DFT results

DFT-PBEsol gives tetragonal ZnHg4Se2Te3 (I-4m2, tetragonal) (biaxial ε∥ = +1%, (001) plane) an E_strain of 0.806 meV/atom and a mean biaxial stress (tension positive) of 0.428 GPa.
HISS gives hexagonal Nb2Mn3Pd (P63/mmc, hexagonal) (remark: doubtful: it relaxed to a cell whose proportions differ from the given one's by over 8%) a calculated energy gap of 0.00 eV.
r2SCAN-L gives orthorhombic Ta2RuPt (Cmmm, orthorhombic) (+1.6% axial strain in the [001] direction) a density of states within about 0.2 eV of the Fermi energy of 0.544 states/eV per atom.
DFT-PBEsol predicts that monoclinic PdAuCu3 (C2/c, monoclinic) has a softest optical mode frequency at q = 0 (negative if unstable) of 40.02 1/cm.